{"formula": "quadruple perovskite YCu3Fe4O12", "sg": "Im-3", "xc": "r2SCAN+U", "magnetic moment [μ_B/atom]": 0.00}
{"formula": "triclinic CuNiF5 (copper nickel fluoride)", "sg": "P-1, no. 2", "xc": "DFT-r2SCAN", "magnetic moment [μ_B/atom]": 0.29}
{"formula": "rhombohedral Ce2SeCl2F2", "sg": "R-3m, no. 166", "xc": "r2SCAN+rVV10", "magnetic moment [μ_B/atom]": 0.00}
{"formula": "LuMoO4", "sg": "C2/c", "xc": "r2SCAN+U", "magnetic moment [μ_B/atom]": 0.00}
{"formula": "orthorhombic BaGd2CoO5 (barium gadolinium cobalt oxide)", "sg": "Immm, no. 71", "xc": "r2SCAN+U", "magnetic moment [μ_B/atom]": 0.00}
{"formula": "rhodonite (MnSiO3)", "sg": "P-1, no. 2", "xc": "r2SCAN+U", "magnetic moment [μ_B/atom]": 0.20}
{"formula": "monoclinic Cu2PtF6 (copper platinum fluoride)", "sg": "C2/c, no. 15", "xc": "r2SCAN+rVV10", "magnetic moment [μ_B/atom]": 0.00}
{"formula": "TiCrAs", "sg": "P-62m", "xc": "DFT-r2SCAN", "magnetic moment [μ_B/atom]": 0.70}
{"formula": "BaSr3Ir", "sg": "Cmc21", "xc": "r2SCAN+rVV10", "magnetic moment [μ_B/atom]": 0.06}
{"formula": "monoclinic BaCoF4 (barium cobalt fluoride)", "sg": "Cc, no. 9", "xc": "r2SCAN+U", "magnetic moment [μ_B/atom]": 0.00}
{"formula": "tetragonal BiMnSnO6 (bismuth manganese tin oxide)", "sg": "P42nm, no. 102", "xc": "DFT-r2SCAN", "magnetic moment [μ_B/atom]": 0.00}
{"formula": "Ga2VO4", "sg": "Imma", "xc": "DFT-r2SCAN", "magnetic moment [μ_B/atom]": 0.00}
{"formula": "rhombohedral CrBO3", "sg": "R-3c, no. 167", "xc": "r2SCAN+U", "magnetic moment [μ_B/atom]": 0.60}
{"formula": "GdScO3", "sg": "P63/mmc", "xc": "DFT-r2SCAN", "magnetic moment [μ_B/atom]": 0.00}
{"formula": "monoclinic OsBr2Cl6", "sg": "P21/c, no. 14", "xc": "r2SCAN+rVV10", "magnetic moment [μ_B/atom]": 0.00}
{"formula": "orthorhombic MnTaV2O8 (manganese tantalum vanadium oxide)", "sg": "Cmmm, no. 65", "xc": "DFT-r2SCAN", "magnetic moment [μ_B/atom]": 0.50}